Simulation summary

With DFT (PBEsol), we obtain for the scandium oxide Sc2O3 (P-3m1, trigonal) a frequency of the lowest Γ-point optical mode (negative values denote imaginary frequencies) of 186.9 cm^-1.

Calculations on the copper vanadium selenide Cu3VSe4 (I-43m, cubic) with DFT (PBEsol) yield a V/N of 16.7 Å³ per atom.

Calculations on the Y-Ga compound YGa2 (P6/mmm, hexagonal) (2 GPa) with r2SCAN meta-GGA yield a ρλ perpendicular to the c-axis of 14.11 10⁻¹⁶ Ω m² and a ρ × λ parallel to the c axis of 18.23 10⁻¹⁶ Ω m².

Calculations on AlBNP (P3m1, trigonal) (uniaxial [1-100] strain of -1%) with DFT (PBEsol) yield a bulk modulus of 176 GPa.

Calculations on the gold sulfide Au2S (Pn-3m, cubic) (2 GPa) with HSE06+D3(BJ) yield a calculated smallest valence-to-conduction band gap at the same k-point of 2.816 eV.

Calculations on tetragonal PbTiO3 (P4mm, tetragonal) ((001) in-plane biaxial strain of +2%) with vdW-DF2 (remark: doubtful) yield an electron band mass of 0.81 mₑ.

With r2SCAN+D3(BJ)-ATM, we obtain for SrB2 (P6/mmm) a ΔHf of 0.09 eV atom⁻¹.

With DFT-LDA, we obtain for MgHgZnTe3 (P3m1) an orientationally averaged effective hole mass (harmonic average) of 0.106 mₑ.